## reaction CN* → C* + N* on Si-terminated C54-TiSi2(111)
harmonic transition-state theory on RPBE//rev-vdW-DF2 results
remark: the surface itself rearranges
log10 of the rate constant of the forward reaction in s⁻¹ at 200 °C: 2.4
log10 of the rate constant of the forward reaction in s⁻¹ at 300 °C: 4.3
log10 of the rate constant of the forward reaction in s⁻¹ at 400 °C: 5.7
log10 of the reverse reaction rate per site in s⁻¹ at unit coverages and 300 °C: -5.5